{"compound": "β-Si3N4(0001) with surface densities of 6.0 nm⁻² for NH2 and 6.0 nm⁻² for NH", "system": "band of the antisymmetric N-H stretch of weakly hydrogen-bonded NH2 bonded to Si (2 modes per cell) at the reacting site before the step N-H* + SiMe3Cl → N-SiMe2Cl* + CH4, 1.5 nm² cell", "method": "r2SCAN+rVV10", "remark": "such values missed their lab check in r2SCAN+rVV10", "harmonic vibrational frequency (intensity-weighted average) [cm^-1]": 3600, "harmonic band position after H → D exchange [cm^-1]": 2654}
{"compound": "monoclinic zirconia", "space_group": "P21/c", "system": "C-Si pair (C_{O}–Si_{Zr}), charge +2, at a 3-fold site of O, C1 symmetry, local vibrational mode: the 2nd highest of 2", "method": "PBEsol at r2SCAN's lattice", "remark": "its lab check passed, but had no case like this", "ω_harm [cm^-1]": 878}
{"compound": "m-hafnium oxide", "system": "C-Si pair (C_{O}–Si_{Hf}), charge -2, at a 4-fold site of O, C1 symmetry, local vibrational mode: the 2nd highest of 2, shared by the defect's Si and C", "method": "PBEsol at r2SCAN's lattice", "remark": "its lab check passed, but had no case like this; may lie within the host's longitudinal optical band", "ω_harm [cm^-1]": 834}
{"compound": "InGaZnO4 (IGZO)", "space_group": "P2/m", "system": "H interstitial (H_{i}), Ga and Zn ordered in rows, charge +1, C1 but nearly Cs symmetry, local vibrational mode: the highest of 3, mainly a stretch of O-H", "method": "r²SCAN", "ω_harm [cm^-1]": 3652, "harmonic frequency with the defect's H replaced by D [cm^-1]": 2652, "¹⁸O-labelled mode wavenumber in the harmonic approximation (label replacing one ¹⁶O at 0.97 Å from the H of the defect) [cm^-1]": 3642}
{"compound": "H-covered Ge(111) surface", "system": "band of the antisymmetric As-H stretch of AsH2 bonded to Ge (one mode per cell) at the reacting site after the step AsH3(g) + H* → AsH2* + H2(g) (at a surface Ge atom), 1.2 nm² cell", "method": "r2SCAN+rVV10", "remark": "the product may have lower forms", "harmonic vibrational wavenumber ν̃ [cm^-1]": 2164, "anharmonic wavenumber estimated from a Morse potential [cm^-1]": 2086, "harmonic band position after H → D exchange [cm^-1]": 1541}
{"compound": "4H-silicon carbide", "system": "H-N pair (H_{i}–N_{i}), 4H polytype, charge +1, Cs symmetry, local vibrational mode: the 3rd highest of 5, mainly a stretch of C-N", "method": "HSE06 at r2SCAN's lattice", "ω_harm [cm^-1]": 1434}
{"compound": "α-cristobalite SiO2(101) surface with 4.9 single silanol groups per nm²", "system": "band of the bend of OH bonded to two Hf (the higher in wavenumber of 2 such; one mode per cell) at the reacting site after the step Hf-O-H* + HfCl4 → Hf-O-HfCl3* + HCl (earlier: HfCl4 binds at O-H and loses Cl as HCl, then H2O replaces the grafted group's Cl with OH, releasing HCl (three times)), 1.6 nm² cell", "method": "PBEsol", "remark": "such values missed their lab check in r2SCAN+rVV10; the product may have lower forms", "harmonic vibrational wavenumber ν̃ [cm^-1]": 761}
{"compound": "(2×1) Si(001) with H termination everywhere else", "system": "band of the antisymmetric Si-H stretch of SiH3 bonded to Ge (4 modes per cell) at the reacting site after the step Si2H6(g) → SiH3* + SiH3* (at the two atoms of one dimer (bare Ge and bare Ge)), 2.4 nm² cell", "method": "PBEsol", "remark": "the product may have lower forms", "harmonic vibrational frequency (intensity-weighted average) [cm^-1]": 2150}
{"compound": "monoclinic gallium oxide", "system": "Hf-H pair (Hf_{Ga}–H_{i}), charge 0, at a 6-fold site of Ga, Cs symmetry, local vibrational mode: the 3rd highest of 3", "method": "RPBE at r2SCAN's lattice", "vibrational wavenumber in the harmonic approximation using a cell with 80 sites and a single k point [cm^-1]": 1124}
{"compound": "alpha-alumina", "space_group": "R-3c", "system": "C-H pair (C_{O}–H_{i}), charge +1, C1 symmetry, local vibrational mode: the highest of 3, mainly a stretch of C-H", "method": "RPBE at r2SCAN's lattice", "ω_harm [cm^-1]": 3110}
{"compound": "bare AlN(10-10)", "system": "band of the rock of CH3 bonded to Si (mixed with the rock of CH3 bonded to Al and Si; the 2nd highest in wavenumber of 3 such; 2 modes per cell) at the reacting site after the step SiMe3(NMe2) → SiMe3* + NMe2*, 0.9 nm² cell", "method": "rev-vdW-DF2", "remark": "the product may have lower forms", "harmonic vibrational frequency (intensity-weighted average) [cm^-1]": 809}
{"compound": "clean Si0.5Ge0.5(001)-2×1", "system": "band of the antisymmetric deformation of SiH3 bonded to Si (2 modes per cell) at the reacting site after the step SiH4(g) → SiH3* + H* (at the two atoms of one dimer (bare Si and bare Si)), 2.5 nm² cell", "method": "PBEsol", "remark": "the product may have lower forms", "harmonic vibrational frequency (intensity-weighted average) [cm^-1]": 886}
{"compound": "gaseous RuO(OH)⁻", "system": "singlet, anion of: hydroxooxoruthenium", "method": "ωB97X-D3(BJ)", "remark": "a ground state's spin is unsure", "harmonic frequency ω_1 (of 6 modes, lowest first) [cm^-1]": 155, "harmonic frequency ω_2 (of 6 modes, lowest first) [cm^-1]": 225, "harmonic frequency ω_3 (of 6 modes, lowest first) [cm^-1]": 426, "harmonic frequency ω_4 (of 6 modes, lowest first) [cm^-1]": 603, "harmonic frequency ω_5 (of 6 modes, lowest first) [cm^-1]": 931, "harmonic frequency ω_6 (of 6 modes, lowest first) [cm^-1]": 3974}
{"compound": "gaseous MnI2⁻", "system": "quintet, anion of: manganese diiodide", "method": "ωB97X-D3(BJ)", "harmonic frequency ω_1 (of 4 modes, lowest first) [cm^-1]": 64, "harmonic frequency ω_2 (of 4 modes, lowest first) [cm^-1]": 64, "harmonic frequency ω_3 (of 4 modes, lowest first) [cm^-1]": 131, "harmonic frequency ω_4 (of 4 modes, lowest first) [cm^-1]": 297}
{"compound": "gaseous RhO(OH)⁺", "system": "doublet, cation of: hydroxooxorhodium", "method": "ωB97X-D3(BJ)", "harmonic frequency ω_1 (of 6 modes, lowest first) [cm^-1]": 163, "harmonic frequency ω_2 (of 6 modes, lowest first) [cm^-1]": 457, "harmonic frequency ω_3 (of 6 modes, lowest first) [cm^-1]": 751, "harmonic frequency ω_4 (of 6 modes, lowest first) [cm^-1]": 774, "harmonic frequency ω_5 (of 6 modes, lowest first) [cm^-1]": 1023, "harmonic frequency ω_6 (of 6 modes, lowest first) [cm^-1]": 3744}